- RbCrI3 (C2/c, no. 15): r2SCAN+U+rVV10 DOS effective mass md* of the conduction band 5.0 m0, effective density of states for electrons at T = 300 K 2.8e+20 per cm³, energy separation to the next conduction band of the same spin 0.00 eV, separation between the spin-up and spin-down conduction band minima 0.02 eV, mh* 5.6 m0, density of states effective mass of holes 4.6 m0
- KCuC2 (P4_2/mmc, no. 131): r²SCAN DOS effective mass md* of the conduction band 0.42 m0, effective density of states for electrons at T = 300 K 6.7e+18 per cm³, energy distance from the lowest conduction band to the next 0.03 eV, mh* 1.5 m0, density of states effective mass of holes 8.7 m0, effective density of states at the valence band edge at 300 K 6.4e+20 per cm³
- C14H9BrN2 (P2_1, no. 4): r2SCAN+rVV10 DOS effective mass md* of the conduction band 16 m0, effective density of states for electrons at T = 300 K 1.5e+21 per cm³, energy distance from the lowest conduction band to the next 0.00 eV, mh* 3.1 m0, density of states effective mass of holes 6.2 m0, effective density of states at the valence band edge at 300 K 3.9e+20 per cm³
- YbCoB5O10 (P2_1/c, no. 14): r2SCAN+U DOS effective mass md* of the conduction band 25 m0, effective density of states for electrons at T = 300 K 3e+21 per cm³, energy separation to the next conduction band of the same spin 0.00 eV, mh* 39 m0, density of states effective mass of holes 15 m0, effective density of states at the valence band edge at 300 K 1.4e+21 per cm³
- BiOsSe (P2_1/c, no. 14): r²SCAN DOS effective mass md* of the conduction band 2.4 m0, effective density of states for electrons at T = 300 K 9.4e+19 per cm³, energy distance from the lowest conduction band to the next 0.00 eV, mh* 0.81 m0, density of states effective mass of holes 1.7 m0, effective density of states at the valence band edge at 300 K 5.4e+19 per cm³
- Ca4Ni3CoSi8O24 (P2, no. 3): r2SCAN+U DOS effective mass md* of the conduction band 13 m0, effective density of states for electrons at T = 300 K 1.2e+21 per cm³, energy separation to the next conduction band of the same spin 0.29 eV, separation between the spin-up and spin-down conduction band minima 0.32 eV, mh* 41 m0, density of states effective mass of holes 8.2 m0
- Ag2MgSiTe4 (I-42m, no. 121): r2SCAN+rVV10 DOS effective mass md* of the conduction band 0.18 m0, effective density of states for electrons at T = 300 K 1.8e+18 per cm³, energy distance from the lowest conduction band to the next 0.87 eV, mh* 0.61 m0, density of states effective mass of holes 1.2 m0, effective density of states at the valence band edge at 300 K 3.4e+19 per cm³
- KAmO3 (Pm-3m, no. 221): r²SCAN DOS effective mass md* of the conduction band 8.6 m0, effective density of states for electrons at T = 300 K 6.4e+20 per cm³, energy separation to the next conduction band of the same spin 0.00 eV, mh* 2.0 m0, density of states effective mass of holes 4.8 m0, effective density of states at the valence band edge at 300 K 2.6e+20 per cm³
- SrH2BrF8 (P-1): r²SCAN DOS effective mass md* of the conduction band 19 m0, effective density of states for electrons at T = 300 K 2.2e+21 per cm³, energy separation to the next conduction band of the same spin 3.46 eV, density of states effective mass of holes 23 m0, effective density of states at the valence band edge at 300 K 2.7e+21 per cm³, energy separation to the next valence band of the same spin 0.58 eV
- C15H16N5O3 (P-1): r2SCAN+rVV10 DOS effective mass md* of the conduction band 14 m0, effective density of states for electrons at T = 300 K 1.3e+21 per cm³, energy separation to the next conduction band of the same spin 0.74 eV, mh* 49 m0, density of states effective mass of holes 13 m0, effective density of states at the valence band edge at 300 K 1.2e+21 per cm³
- SrYCuTe3 (P2_1/m, no. 11): r2SCAN+rVV10 DOS effective mass md* of the conduction band 0.81 m0, effective density of states for electrons at T = 300 K 1.8e+19 per cm³, energy distance from the lowest conduction band to the next 0.47 eV, mh* 0.74 m0, density of states effective mass of holes 1.9 m0, effective density of states at the valence band edge at 300 K 6.6e+19 per cm³
- PuTcF7 (P2_1, no. 4): r²SCAN DOS effective mass md* of the conduction band 5.3 m0, effective density of states for electrons at T = 300 K 3e+20 per cm³, energy separation to the next conduction band of the same spin 0.00 eV, separation between the spin-up and spin-down conduction band minima 1.36 eV, density of states effective mass of holes 20 m0, effective density of states at the valence band edge at 300 K 2.3e+21 per cm³
- C6H6BrCdNO3 (P-1, no. 2): r2SCAN+rVV10 DOS effective mass md* of the conduction band 5.8 m0, effective density of states for electrons at T = 300 K 3.5e+20 per cm³, energy distance from the lowest conduction band to the next 0.24 eV, mh* 5.3 m0, density of states effective mass of holes 7.2 m0, effective density of states at the valence band edge at 300 K 4.8e+20 per cm³
- Sr2CuNSe (P4/mmm, no. 123): r²SCAN DOS effective mass md* of the conduction band 0.46 m0, effective density of states for electrons at T = 300 K 7.7e+18 per cm³, energy distance from the lowest conduction band to the next 1.25 eV, mh* 0.75 m0, density of states effective mass of holes 1.6 m0, effective density of states at the valence band edge at 300 K 5e+19 per cm³
- Rb2BaH4 (I-42d, no. 122): r²SCAN DOS effective mass md* of the conduction band 2.4 m0, effective density of states for electrons at T = 300 K 9.3e+19 per cm³, energy distance from the lowest conduction band to the next 0.55 eV, mh* 2.9 m0, density of states effective mass of holes 5.1 m0, effective density of states at the valence band edge at 300 K 2.9e+20 per cm³
- Cs3PbMn2Cl9 (P-3m1, no. 164): r2SCAN+U+rVV10 DOS effective mass md* of the conduction band 1.0 m0, effective density of states for electrons at T = 300 K 2.6e+19 per cm³, energy separation to the next conduction band of the same spin 0.36 eV, mh* 1.6 m0, density of states effective mass of holes 2.7 m0, effective density of states at the valence band edge at 300 K 1.1e+20 per cm³